Within optB88-vdW//rev-vdW-DF2, SiHF2 adsorbed on Si-terminated NiSi2(111) (remark: the same calculation in rev-vdW-DF2 missed its lab check) is found to have an E_form (ref. HF(g), SiH4(g), H2(g)) of -3.19 eV.

The reaction O-H* + MoOCl4 → O-MoOCl3* + HCl on amorphous SiO2 with 4.1 OH per 100 Å² of surface (surface cell area 1.45 nm², p = 10 Pa) was studied in transition-state theory on rev-vdW-DF2//r²SCAN+rVV10 (remark: not checked against measurements; one patch of a glass that a learned potential made; the slab has a lower form), where its Arrhenius desorption energy E_des of the gaseous product, T = 250 °C equals 0.35 eV and its 250 °C desorption rate constant of the gaseous product, as log10(k/s⁻¹) equals 12.5.

Within HSE06 on r²SCAN geometries, an In atom (bonded to 4 O and 1 H; to 5 O without the defect; 1.92 Å from the defect) at an O vacancy holding one H (charge +1; as H on metal; the missing O was bonded to 2 In and 1 Ga; nearest metals In at 2.0 Å, In at 2.2 Å, Ga at 2.9 Å, Ga at 3.1 Å and Zn at 3.2 Å) in amorphous InGaZnO4 of low density (5.53 g/cm³) (remark: such values missed their lab check, which had only other elements; a learned potential made the glass) is found to have a ¹¹⁵In nuclear quadrupole coupling constant (C_Q) of 249 MHz.

Within PBE0-D3(BJ)//ωB97X-D3(BJ), gas-phase negative ion formation via e⁻ + NbOF3 → NbOF2 + F⁻ (remark: not checked against measurements) is found to have a thermochemical threshold at 0 K of 2.89 eV.

Within r²SCAN+rVV10, Si(111), with one H on each top Si atom, after replacing 7.8 H per nm² by F (1.15 nm² cell) (remark: from a provisional projection) is found to have an average ICOHP of the F-Si bonds for added F coordinated to 1 Si of -8.14 eV and an average F–Si ICOBI of added F atoms coordinated to 1 Si of 0.67.

the gas-phase dissociation Ti(NH2)3(NMe2) → Ti(NH2)3 + NMe2 was studied in r²SCAN-D4//ωB97X-D3(BJ) (remark: not checked against measurements), where its BDE at 0 K equals 3.19 eV.

A C atom occupying an O lattice site in m-HfO2 (threefold-coordinated O site, -2 charge state, free-carrier scattering neglected, defect concentration 1×10²⁰ cm⁻³, directionally averaged) was studied in r²SCAN + T-matrix and Boltzmann transport (remark: this method missed its lab check on dopants that give free carriers; the host's anharmonic force constants fit less well than usual), where its κ_L (300 K, defect mass perturbation only) equals 13.0 W/m·K.

a freestanding (011)-oriented ZrO2 thin film 8 cation layers thick, cut from the ferroelectric orthorhombic Pca2_1 phase (biaxially strained by +1.5%, bare surfaces, polar axis [001], surface polarity assigned as cut) was studied in r²SCAN+rVV10 (remark: this method missed its lab check; the film left that phase as it relaxed, and what it became depends on the search), where its cation interlayer relaxation Δd_7,8 vs. bulk (counted from the P+ surface) equals -39.2 %.

Within transition-state theory on rev-vdW-DF2//r²SCAN+rVV10, the reaction C6H5FN* + H* → FC6H4NH2 at a full inhibitor layer of FC6H4NH2 (bound by FC6H4NH2 + OH* → C6H5NF* + H2O; 3.6 per nm²) on amorphous Al2O3 with 7.2 OH per 100 Å² of surface (simulation cell cross-section 1.11 nm²) (remark: r2SCAN+rVV10 missed its lab check on layers' densities and losses; one patch of a glass that a learned potential made; the loss may only thin the layer; the slab has a lower form) is found to have a log10 of the net turnover frequency in s⁻¹ at 150 °C, neglecting competing reactions of 4.2, a log10 of the net turnover frequency in s⁻¹ at 250 °C, neglecting competing reactions of 6.0, a log10 of the net turnover frequency in s⁻¹ at 350 °C, neglecting competing reactions of 7.1 and a log10 of the net turnover frequency in s⁻¹ at 450 °C, neglecting competing reactions of 7.9.

A C atom occupying an O lattice site in rhombohedral YOF (#166) was studied in HSE06, where its shortest C–O separation, defect charge +1 equals 1.44 Å, its C dopant offset from the lattice site at q = +1 equals 0.39 Å, its shortest C–Y separation, defect charge -2 equals 2.19 Å and its C dopant offset from the lattice site at q = -2 equals 0.02 Å.

solid Os2(C5HF6N2)2(CO)6 (C5HF6N2 has SMILES FC(F)(F)c1cc(C(F)(F)F)[n-]n1) (molecular crystal, sp. gr. P-421m, Z(primitive) = 2) was studied in PBE0-D4//rev-vdW-DF2 (remark: the same calculation in rev-vdW-DF2 missed its lab check on differences between like compounds; melting and decomposition are ignored; this method overstates metal-organics' vapor pressures, on average over tenfold), where its vapour pressure at 25 °C expressed as log₁₀(p/Pa) equals -1.6, its vapour pressure at 50 °C expressed as log₁₀(p/Pa) equals -0.1, its vapour pressure at 100 °C expressed as log₁₀(p/Pa) equals 2.4, its vapour pressure at 150 °C expressed as log₁₀(p/Pa) equals 4.2 and its temperature at which the vapour pressure of the solid reaches 1 Torr equals 367 K.

Within r2SCAN, the Σ53 (6-41)[11-2] symmetric tilt grain boundary in CsCl-type IrAl is found to have a d_min(Al-Al) of 2.70 Å, a d_min(Al-Ir) of 2.37 Å and a d_min(Ir-Ir) of 2.48 Å.